Computed values

* ordered Hf0.5Zr0.5O2 (space group Pc), Rh at the Hf position (RhHf), polar orthorhombic phase, Hf and Zr in alternate (001) planes, charge 0, spin 1/2, about C1 symmetry, nucleus: O with 1 Rh at 2.07 Å, 2 Zr at 2.13 to 2.25 Å and 1 Hf at 2.35 Å, 2.07 Å from the atom with the most spin: r2SCAN on HSE06 geometries ¹⁷O nuclear quadrupole coupling e²Qq/h -4.49 MHz, spin density integrated over the atom's Voronoi cell 0.098 electrons
* HfO2 (space group Pca21), Ti on Hf's site next to a vacancy of O, charge +1, spin 1/2, on the O site with 4 Hf at a mean 2.18 Å, about C1 symmetry, nucleus: O with 3 Hf at 2.09 to 2.32 Å and 1 Ti at 2.23 Å, 2.23 Å from the atom with the most spin: r2SCAN on HSE06 geometries (remark: the electron may be partly the host's own) ¹⁷O nuclear quadrupole coupling e²Qq/h 1.07 MHz, spin density integrated over the atom's Voronoi cell 0.024 electrons